Task: estimate the LDA on r²SCAN+rVV10 geometries result for a short-circuited TaN(111)/Hf0.5Zr0.5O2(001)/TaN(111) capacitor with a polar Pca2_1 film and Ta-terminated electrodes (8 cation planes thick, ordered alloy, rock-salt TaN strained to fit the film, abrupt single-domain model, polarization counted from cubic fluorite, with 1/2 O removed and 1/2 F added for each outermost cation at its top interface, polarized away from the top interface) (remark: not checked against measurements; an electrode reconstructed in the reference capacitor; includes any change in the interface's reconstruction).
Answer: energy change from the stoichiometric interface (relative to O2 and F2 at 0 K, uncorrected) 0.72 eV per O replaced

Task: estimate the RPBE//rev-vdW-DF2 result for the reaction Ni(PF3)2* → Ni(PF3)* + PF3* on Ni/Si-terminated NiSi(010) (axes b < a < c).
Answer: activation barrier from the adsorbed reactant 0.45 eV

Task: estimate the harmonic transition-state theory on rev-vdW-DF2 result for the reaction Ti(N(CH3)2)3(Cp)* → Ti(N(CH3)2)2(Cp)* + N(CH3)2* on Si-terminated C54-TiSi2(111) precovered with 13.2 H per nm² (A = 1.82 nm²) (remark: this method missed its lab check on clean surfaces' barriers; the surface itself rearranges; counts from the reactant's rearranged layer; the top may be too high, as its layer is in a higher form than the reactant's; the search may have missed a lower arrangement of the layer; may include a further rebuilding of the surface; may be too fast, as any rise to the separated fragments isn't counted).
Answer: log10 of the reaction probability per collision from the gas (300 °C, if the layer doesn't block it) -10.4

Task: estimate the HSE06 on r²SCAN geometries result for an O atom (neighbours Ga at 1.85 Å (which has 4 O), Ga at 1.86 Å (5 O), In at 2.20 Å (4 O); 3.64 Å from the defect) at an O vacancy holding one H (charge 0; as H on metal; the missing O was bonded to 1 In and 3 Ga; nearest metals Ga at 1.4 Å, Ga at 2.2 Å, In at 2.3 Å, Ga at 2.7 Å and Ga at 3.3 Å) in amorphous InGaO_x (In/Ga = 1/2) (remark: a learned potential made the glass; it may ionize in a larger cell; this form is never the stable one in HSE06).
Answer: net s spin on the atom (in its PAW sphere) 0.009 electrons and net p spin on the atom (in its PAW sphere) 0.033 electrons

Q: What does PBE0-D3(BJ)/SMD//B3LYP-D4 give for aqueous Si-Br scission on post-halogen-etch Si (Si(SiH3)3-Br cluster) with F⁻ as the attacking species (no explicit water beyond the model, etchant concentration 1 mol·L⁻¹, direct mechanism, no adduct formed) (remark: this method missed its lab check; with so few waters the separated reactants lie too high, so the etchant seems too reactive)?
A: The Gibbs energy of the reactant complex relative to the separated reactants (25 °C) is 17.0 kJ/mol and the Gibbs energy of the product complex relative to the separated reactants (25 °C) is -109.2 kJ/mol.

Task: estimate the r²SCAN ΔSCF result for the W_i defect in 4H-silicon carbide (4H polytype, charge +4, atom: W with 6 C at 1.87 to 2.67 Å and 5 Si at 2.26 to 2.49 Å, part of the defect) (remark: such values missed their lab check, which had only other elements).
Answer: core-level W 4f binding-energy shift (relative to interstitial W at charge 0) 4.17 eV, initial-state part of the W 4f shift (relative to interstitial W at charge 0) 4.26 eV and final-state (screening) part of the W 4f shift (relative to interstitial W at charge 0) -0.09 eV

Task: estimate the PBEsol on HSE06 geometries result for Ag on Ga's site in zinc-blende GaAs (F-43m) (charge -1, spin 1/2, about C1 symmetry, nucleus: Ga with 4 As at 2.43 to 2.47 Å, 2.43 Å from the atom with the most spin) (remark: sensitive to the k-mesh).
Answer: net spin on the atom (in its Voronoi cell) 0.010 electrons

Q: What does DD-RSH-CAM + a hydrogenic model with r²SCAN's band mass give for interstitial Mg in gamma-InSe (R3m) (remark: a lower state may be missing; this method missed its lab check)?
A: The transition level above valence band (+2/+1) is 1.37 eV and the transition level below conduction band (+2/+1) is 0.08 eV.

Task: estimate the ωB97X-D3(BJ) result for the reactant complex of the gas-phase protolysis Ir(MeCp)(chd) + HBr → Ir(chd)Br + MeCpH (singlet; MeCpH: 1-methylcyclopentadiene, chd: 1,3-cyclohexadiene).
Answer: entropy at 298 K and 1 bar relative to the separated reactants -136.1 J/(mol K) and total Hirshfeld charge on the first reactant's atoms 0.06 e

Q: What does rev-vdW-DF2 give for a GaSe-type In2SSe homobilayer with Se-terminated inner faces, S-terminated outer faces and In pairs mid-layer, sliding from the AbbA BccB to the AbbA CaaC stacking (stacking sequence read from the bottom up, capital letters denote anions) (remark: not checked against measurements; sensitive to the choice of valence shells)?
A: The energy of a shear domain wall (Frenkel-Kontorova model) is 0.613 eV/nm, the energy of a tensile domain wall (Frenkel-Kontorova model) is 1.018 eV/nm and the width of a tensile domain wall (Frenkel-Kontorova model) is 5.87 nm.

Task: estimate the r²SCAN result for (100) cleavage through a layer of substitutional Cr on Cu sites in cubic copper (Cu) (#225) (Cr areal density 3.92 nm⁻², i.e. 1 per 4 in-plane primitive cells, uncharged cell, interlayer spacing 1.79 Å at the cut).
Answer: rigid separation energy (at a rigid opening of 0.25 Å) 0.250 J/m², rigid separation energy (at a rigid opening of 0.45 Å) 0.656 J/m², rigid separation energy (at a rigid opening of 0.58 Å) 0.953 J/m², rigid separation energy (at a rigid opening of 0.65 Å) 1.115 J/m², rigid separation energy (at a rigid opening of 0.9 Å) 1.663 J/m² and rigid separation energy (at a rigid opening of 1.4 Å) 2.490 J/m²

Task: estimate the CCSD(T)//ωB97X-D3(BJ) result for the gas-phase ion-pair formation e⁻ + Co(CO)2(NO)(PH3) → Co(CO)2(NO)⁻ + PH3⁺ + e⁻ (remark: not checked against measurements; some of this molecule's thresholds have a large triples correction).
Answer: thermochemical threshold energy at 0 K 9.53 eV

Q: What does r²SCAN+rVV10 give for one HF molecule in amorphous GeO2 (at one cell's lowest site, centred 2.4 Å from the nearest atom of the undisturbed glass, closest contact H to O 1.45 Å, at rest) (remark: a learned potential made the glass)?
A: The harmonic wavenumber of the guest with the glass held still (highest mode) is 2600 cm-1, the harmonic wavenumber of the guest with the glass held still (2nd highest mode) is 990 cm-1, the harmonic wavenumber of the guest with the glass held still (3rd highest mode) is 960 cm-1, the harmonic wavenumber of the guest with the glass held still (4th highest mode) is 340 cm-1, the harmonic wavenumber of the guest with the glass held still (5th highest mode) is 220 cm-1 and the harmonic wavenumber of the guest with the glass held still (6th highest mode) is 150 cm-1.

Task: estimate the r²SCAN ΔSCF on r²SCAN+rVV10 geometries result for a surface Zr atom (bonded to 6 O and H; 1.3 Å below the adsorbate-free surface's top heavy atom) beside intact adsorbed trisilylamine on clean m-ZrO2(-111) (0.75 nm⁻² coverage) (remark: its lab check passed, but had no case like this; its calibration, in a metal, may not carry over; at best metastable, as a reacted form is lower; less sure for a transition metal in a compound).
Answer: core-level Zr 3d5/2 binding energy (from the vacuum level of the adsorbate-free surface, calibrated to one measured line) 186.68 eV

Q: What does r²SCAN give for an O atom (bonded to 4 In; 3.93 Å from the defect) at an O vacancy holding two H (charge 0; as two H on metals; the missing O was bonded to 4 In; nearest metals In at 2.1 Å, In at 2.2 Å, In at 2.3 Å, In at 2.4 Å and Ga at 3.2 Å) in non-crystalline In–Ga–Zn oxide with [In]:[Ga]:[Zn] = 4:1:1 (remark: such values missed their lab check; a learned potential made the glass; the sign means little, as η is near 1)?
A: The quadrupole coupling C_Q of ¹⁷O is -1.95 MHz and the field-gradient asymmetry η is 0.92.

Q: What does r²SCAN ΔSCF on r²SCAN+rVV10 geometries give for an O atom (in C2H5OSi; bonded to C and Si) of the adsorbed product of the step O-H* + (O)2Si(OEt)2* → (O)3Si(OEt)* + EtOH (earlier: Si(OEt)4 binds at O-H and loses OEt as EtOH, then the grafted group loses OEt as EtOH to another O-H) on amorphous SiO2 surface at a coverage of 4.1 OH per nm² (0.69 nm⁻² coverage) (remark: its lab check passed, but had no case like this; one small patch, and a learned potential made the glass; the surface is metastable, as it has a lower form; the product may have lower forms)?
A: The core-level O 1s binding energy (from the vacuum level of the adsorbate-free surface, calibrated to one measured line) is 537.81 eV, the core-level O 1s binding-energy shift (relative to the substrate's own line) is -0.39 eV, the initial-state part of the O 1s shift (relative to the substrate's own line) is -0.53 eV and the final-state (screening) part of the O 1s shift (relative to the substrate's own line) is 0.14 eV.